{"compound": "Sc3Co2Zn", "space_group": "P4/mmm, No. 123", "method": "HSE06 hybrid DFT", "computed band gap [eV]": 0.00}
{"compound": "ZrNbRu", "space_group": "I4mm, No. 107", "method": "r2SCAN meta-GGA", "lowest zone-centre optic mode frequency (negative when imaginary) [cm⁻¹]": 151.3}